Simulation summary

- Ru at the Σ3 (110) twist grain boundary in bcc Mo, substituting on the most open Mo site, one solute atom per 0.84 nm²: r²SCAN (remark: this method missed its lab check) energy change on moving the solute from a substitutional site in bulk Mo to the segregation site -0.36 eV